Simulation summary

[r²SCAN] As2 Cs2 Cu3 K1 (R-3m, no. 166): orientationally averaged effective hole mass (harmonic average) = 1.209 m₀, maximum zone-centre vibrational frequency of the computational cell = 282.9 cm⁻¹
[r²SCAN] CsRb2AuF4 (Imm2): average volume per atom = 22.0 Å³/atom
[LDA] HfTi2C (Cmmm): average DOS within approximately ±0.2 eV of the Fermi level = 0.799 states/eV per atom, average Fermi velocity = 2.889 10⁵ m/s
[r²SCAN] Al1 O4 V1 (F-43m, no. 216): formation enthalpy = -2.86 eV per atom
[HSE] Cu1 Ni2 Sn1 (P4/mmm, no. 123): calculated bandgap = 0.00 eV
[GGA-PBEsol] Al1 Ga1 In1 N3 (P3m1, no. 156) (remark: doubtful): orientationally averaged effective hole mass (harmonic average) = 0.381 m₀
[AM05] Ti4CuAg (P4/mmm): formation enthalpy = -0.09 eV per atom
[optB88-vdW] Ge1 Si3 (P2/m, no. 10), (010) in-plane biaxial strain of -1.5%: average volume per atom = 20.7 Å³/atom
[rigid-ion Morse (force field)] Mg3 O5 Zn2 (C2/m, no. 12), (010) in-plane biaxial strain of +0.75%: E(ε) − E(0) = 1.151 meV atom⁻¹, average in-plane stress (tensile positive) = 2.603 GPa
[SevenNet-0 (machine-learned potential)] CoPb2 (I4/mcm) (remark: without LO-TO splitting): highest phonon wavenumber at q = 0 (without LO–TO splitting) = 144 cm⁻¹
[r²SCAN] Ga1 N1 Sc3 (Pm-3m, no. 221): a = 4.378 Å, mass density = 4.325 g/cm^3, average nearest-neighbor distance ⟨d_NN⟩ = 2.371 Å
[HSE] GaAl4P5 (I-4), +1% biaxial strain in the (110) plane, other dimensions held: calculated min. direct gap = 2.744 eV